Calculated properties

Task: estimate the DFT (r2SCAN) result for Cs2 F4 O2 Os1 [I4/mmm, no. 139].
Answer: magnitude of CQ(Os) 977 MHz and position of the highest-frequency peak in the osmium NQR spectrum 489 MHz

Task: estimate the DFT (r2SCAN) result for Sr3IrIn3Ge2 (strontium iridium indium germanide) [P-62m, no. 189].
Answer: magnitude of CQ(Ir) 208 MHz and position of the highest-frequency peak in the iridium NQR spectrum 104 MHz

Task: estimate the DFT (r2SCAN) result for CaLa2Y [R-3m].
Answer: magnitude of CQ(La) 10.9 MHz, position of the highest-frequency peak in the lanthanum NQR spectrum 2.34 MHz, electric field gradient Vzz at Y 2.36 ×10²¹ V/m² and yttrium electric field gradient (EFG) asymmetry parameter 0.02

Task: estimate the r2SCAN+rVV10 result for Cs3AuSe2 [R-3c].
Answer: magnitude of CQ(Au) 712 MHz and position of the highest-frequency peak in the gold NQR spectrum 356 MHz

Q: What does DFT (r2SCAN) give for Na2Tl3OsO6 (sodium thallium osmium oxide) [C2/m, no. 12]?
A: The magnitude of CQ(Os) is 222 MHz and the position of the highest-frequency peak in the osmium NQR spectrum is 126 MHz.

Q: What does DFT (r2SCAN) give for NiPt4Au intermetallic [P4/mmm, no. 123]?
A: The magnitude of CQ(Au) is 19.0 MHz and the position of the highest-frequency peak in the gold NQR spectrum is 9.49 MHz.

Q: What does r2SCAN+U give for CrIrF6 (chromium iridium fluoride) [R-3, no. 148]?
A: The magnitude of CQ(Ir) is 28.8 MHz and the position of the highest-frequency peak in the iridium NQR spectrum is 14.4 MHz.

Task: estimate the DFT (r2SCAN) result for BaMg4AuZn2 intermetallic [R-3m, no. 166].
Answer: magnitude of CQ(Au) 115 MHz and position of the highest-frequency peak in the gold NQR spectrum 57.4 MHz

Q: What does DFT (r2SCAN) give for Y5Au2In [I4/mcm]?
A: The magnitude of CQ(In) is 109 MHz and the position of the highest-frequency peak in the indium NQR spectrum is 18.1 MHz.

Task: estimate the DFT (r2SCAN) result for ZrAuZn11 [C2/m].
Answer: magnitude of CQ(Au) 112 MHz and position of the highest-frequency peak in the gold NQR spectrum 61.5 MHz

Q: What does r2SCAN+rVV10 give for SrHgPaBr6 (strontium mercury protactinium bromide) [P-31c, no. 163]?
A: The magnitude of CQ(Hg) is 5.09 MHz and the position of the highest-frequency peak in the mercury NQR spectrum is 2.54 MHz.

Task: estimate the DFT (r2SCAN) result for stannite-type Cu2HgSnS4.
Answer: magnitude of CQ(Hg) 22.9 MHz and position of the highest-frequency peak in the mercury NQR spectrum 11.4 MHz

Task: estimate the DFT (r2SCAN) result for Y2CuAl [Amm2].
Answer: magnitude of CQ(Al) 10.0 MHz and position of the highest-frequency peak in the aluminum NQR spectrum 3.01 MHz

Q: What does DFT (r2SCAN) give for Mg2Ir2Ge3 (magnesium iridium germanide) [C2/m, no. 12]?
A: The magnitude of CQ(Ir) is 111 MHz and the position of the highest-frequency peak in the iridium NQR spectrum is 55.4 MHz.

Task: estimate the DFT (r2SCAN) result for HfCuAu intermetallic [P4/mmm, no. 123].
Answer: magnitude of CQ(Au) 34.5 MHz and position of the highest-frequency peak in the gold NQR spectrum 17.3 MHz

Task: estimate the DFT (r2SCAN) result for La6IrAu2 [P21/c].
Answer: magnitude of CQ(Au) 188 MHz and position of the highest-frequency peak in the gold NQR spectrum 105 MHz